## monoclinic Sr3Ca3CoCu2Al3 in #8, under an applied pressure of 1 GPa
PBEsol results
remark: without LO-TO splitting
ω_max(Γ): 313 1/cm

## rhombohedral CoNiGeSi3 in #160, +1.6% strain applied along the [0001] axis
LDA results
mean density of states in a window of roughly ±0.2 eV centred on EF: 0.192 states/eV per atom

## hexagonal TiS in #187
MACE-MPA-0 (machine-learned potential) results
softest optical mode frequency at q = 0 (negative if unstable): 282.1 1/cm

## tetragonal GdCo2Ge2 in #139
PBEsol results
remark: not the ground state
total magnetic moment per atom: 1.42 Bohr magnetons per atom

## cubic Co3PtN in #221
TPSS results
V/N: 10.8 Å^3/atom

## triclinic BaSrB2S5 in #1
PBEsol results
enthalpy of formation: -1.20 eV atom⁻¹

## orthorhombic CaRu2P2 in #69
PBEsol+DMFT results
largest long-lived d-shell local moment in the paramagnetic state: 0.046 μ_B
maximum instantaneous local moment of a d shell: 1.413 μ_B
QP mass enhancement: 1.073

## trigonal RbTlS in #156
LDA results
enthalpy of formation: -0.77 eV atom⁻¹

## hexagonal SrRh3Zn2 in #191
HISS results
mean density of states in a window of roughly ±0.2 eV centred on EF: 0.380 states/eV per atom

## tetragonal Ti4Zn in #139
MACE-MPA-0 (machine-learned potential) results
Hill-averaged shear modulus GH: 42.51 GPa
polycrystalline Young's modulus (Hill): 113.7 GPa
elastic stiffness constant C11: 192.5 GPa
elastic stiffness constant C12: 57.82 GPa
elastic stiffness constant C13: 101.5 GPa
elastic stiffness constant C33: 143.2 GPa

## tetragonal CeFeGe3 in #107, +2% axial strain along [001] at fixed cross-section
CHGNet 0.3.0 (machine-learned potential) results
strain energy per atom: 2.406 meV per atom
applied uniaxial stress (σ > 0 for tension): 2.038 GPa

## Pt3In in Cmmm
PBEsol results
mean density of states in a window of roughly ±0.2 eV centred on EF: 0.635 states/eV per atom
average band velocity magnitude at EF: 4.232 10⁵ m/s
Drude ħω_p (rms average over x, y and z): 4.744 eV
⟨ρλ⟩ (orientational average): 12.83 10⁻¹⁶ Ω m²
relative total energy (Pm-3m phase taken as zero): 86.33 meV per atom

## tetragonal Li2CuAsS4 in #121
HSE06 results
enthalpy of formation: -0.71 eV atom⁻¹

## MgZnS2 in P-4m2, +2% biaxial strain in the (001) plane, other dimensions held
PBEsol results
static dielectric constant: 8.3

## cubic ReCu4In in #216, using the MnCu4In cell parameters
PBEsol results
nearest-neighbor distance averaged over all atoms: 2.554 Å
average Re-site bond length (16 nearest neighbors): 2.872 Å

## tetragonal TiZnBi in #139, sheared by +5.4% between the [110] and [001] axes
PBEsol+DMFT results
largest long-lived d-shell local moment in the paramagnetic state: 0.347 μ_B
maximum instantaneous local moment of a d shell: 1.702 μ_B
QP mass enhancement: 1.324

## CdHg5S2Se4 in P1, -0.5% biaxial strain in the (001) plane
PBEsol results
softest optical mode frequency at q = 0 (negative if unstable): 21.21 1/cm

## Li3PSe4 in Pmn21, at 1.5 GPa
GW (G0W0@HSE06) results
theoretical VBM–CBM gap: 3.74 eV

## monoclinic Mg5NbO6 in #12
r2SCAN results
remark: doubtful: a missing or small moment may come from starting with too little spin, or none
mean density of states in a window of roughly ±0.4 eV centred on EF: 0.571 states/eV per atom

## orthorhombic ZrSnO4 in #19
r2SCAN results
ρ: 6.804 g cm⁻³
nearest-neighbor distance averaged over all atoms: 2.074 Å
lattice constant a: 5.095 Å
cell parameter along the b axis: 5.226 Å
lattice parameter c: 10.04 Å
mean interatomic distance between zirconium and its 7 nearest neighbouring atoms: 2.164 Å

## rhombohedral ordered In0.6Ga0.4As0.8Sb0.2 in #160, under an applied pressure of 3 GPa
PBEsol results
remark: without LO-TO splitting
ω_max(Γ): 266 1/cm

## tetragonal PdNiGa2 in #123
PBEsol results
θD from elastic constants: 289.1 K

## WRuNi2 in P4/mmm
PET-OMat-S (machine-learned potential) results
softest optical mode frequency at q = 0 (negative if unstable): 115.1 1/cm

## monoclinic ordered KMgAs0.5P0.5 in #11, m/n superlattice, m = 2, n = 2
r2SCAN results
remark: doubtful
mh* (harmonic average over directions): 0.737 m_e

## SrAuAg in P-6m2
r2SCAN results
mean density of states in a window of roughly ±0.2 eV centred on EF: 0.326 states/eV per atom
average band velocity magnitude at EF: 7.642 10⁵ m/s
Drude ħω_p (rms average over x, y and z): 5.018 eV
bare in-plane plasma frequency ωp,ab: 5.473 eV
Drude plasma energy ħω_p along the c axis: 3.954 eV
⟨ρλ⟩ (orientational average): 18.00 10⁻¹⁶ Ω m²

## orthorhombic MoAl2 in #63
r2SCAN results
lattice constant a: 3.689 Å
cell parameter along the b axis: 13.29 Å
lattice parameter c: 3.676 Å
ρ: 5.526 g cm⁻³
nearest-neighbor distance averaged over all atoms: 2.619 Å

## trigonal Sn3S2Se4 in #156
rVV10 results
mh* (harmonic average over directions): 0.630 m_e
Hill-averaged shear modulus GH: 17.83 GPa
polycrystalline Young's modulus (Hill): 45.77 GPa
elastic stiffness constant C11: 98.09 GPa
elastic stiffness constant C12: 29.89 GPa

## BaCd2N2 in P-3m1
PBEsol results
remark: doubtful: it relaxed to a cell whose proportions differ from the given one's by over 8%
V/N: 17.4 Å^3/atom

## cubic NiAl2 in #225
rSCAN results
V/N: 14.8 Å^3/atom

## HfSn4S6Se4 in P3m1, -1.5% biaxial strain in the (0001) plane
rVV10 results
V/N: 24.3 Å^3/atom

## BaZn2BiP in F222
PBEsol results
theoretical VBM–CBM gap: 0.00 eV

## monoclinic La3Y3Bi3Te2Se in #8, under an applied pressure of 2 GPa
r2SCAN results
V/N: 31.0 Å^3/atom